{"compound": "trigonal InGaP2", "space_group": "P3m1", "system": "at 6 GPa", "method": "MACE-MPA-0 (machine-learned potential)", "volume [A^3/atom]": 22.1}
{"compound": "Hf2SeS", "space_group": "Imm2", "method": "PET-MAD-S 1.6 (machine-learned potential)", "volume [A^3/atom]": 18.1}
{"compound": "BiSbSTe2", "space_group": "R3m", "method": "PBE+D3(BJ)", "volume [A^3/atom]": 29.4}
{"compound": "hexagonal HfTiN2", "space_group": "P-6m2", "method": "optB88-vdW", "volume [A^3/atom]": 10.6}
{"compound": "orthorhombic TaNbP2", "space_group": "Imm2", "method": "PBE", "volume [A^3/atom]": 15.9}
{"compound": "orthorhombic NaLiC2", "space_group": "Imm2", "system": "+2% biaxial strain in the (010) plane", "method": "PET-OMAD-S (machine-learned potential)", "volume [A^3/atom]": 15.5}
{"compound": "tetragonal Zn2SSe", "space_group": "P-4m2", "system": "+2.25% biaxial strain in the (001) plane", "method": "PET-OMat-S (machine-learned potential)", "volume [A^3/atom]": 22.3}
{"compound": "cubic NiPt2", "space_group": "Fm-3m", "method": "MACE-MPA-0 (machine-learned potential)", "volume [A^3/atom]": 16.0}
{"compound": "orthorhombic TiSnS4", "space_group": "Imma", "system": "-0.5% uniaxial strain along [001]", "method": "LDA", "volume [A^3/atom]": 20.3}
{"compound": "B20 cobalt monogermanide", "method": "PET-OMat-S (machine-learned potential)", "volume [A^3/atom]": 12.5}
{"compound": "rhombohedral Al2AsSb", "space_group": "R3m", "method": "PET-OMat-S (machine-learned potential)", "volume [A^3/atom]": 26.8}
{"compound": "rhombohedral TiNbCSi", "space_group": "R3m", "method": "MACE-MPA-0 (machine-learned potential)", "volume [A^3/atom]": 13.7}
{"compound": "cubic ZrRu3C", "space_group": "Pm-3m", "method": "PBE", "volume [A^3/atom]": 13.7}
{"compound": "monoclinic tungsten diarsenide", "space_group": "C2/m", "method": "PBE", "volume [A^3/atom]": 17.3}
{"compound": "rhombohedral RbTe2Se6", "space_group": "R-3m", "system": "at 2 GPa", "method": "PBEsol", "volume [A^3/atom]": 31.5}
{"compound": "AgZn5AlSn", "space_group": "R3m", "method": "PBEsol", "volume [A^3/atom]": 17.3}